Computed values

formula; system; method; remark; log10 of the site-normalised net rate (s⁻¹) at 150 °C, parallel reactions not considered; log10 of the site-normalised net rate (s⁻¹) at 250 °C, parallel reactions not considered; log10 of the site-normalised net rate (s⁻¹) at 350 °C, parallel reactions not considered
amorphous SiO2 with 4.1×10¹⁴ OH/cm²; "reaction O-H* + RuCp2 → O-Ru(C5H5)* + CpH (RuCp2 = bis(cyclopentadienyl)ruthenium) at a full inhibitor layer of acetic acid (bound by AcOH + OH* → C2H3O2* + H2O; 3.4 per nm²), less one molecule per cell,, 1.45 nm² cell, gas at 10 Pa"; transition-state theory on optB88-vdW//r2SCAN+rVV10; "not checked against measurements; one patch of a glass that a learned potential made; the slab has a lower form; with estimated vibrations"; -16.5; -13.5; -11.4